DFT results

## monoclinic vanadium tin platinum sulfide (VSn<sub>2</sub>PtS<sub>8</sub>) (P2/m), -3.6% uniaxial strain along [100], other dimensions held
hybrid DFT (HSE06) results
remark: doubtful: the cells may be in different spin or electronic states, so their differences needn't come from the stated change
net magnetic moment: 0.1 μB per atom

## ReW<sub>3</sub>S<sub>7</sub>Te (P3m1)
SCAN+rVV10 results
net magnetic moment: 0.0 μB per atom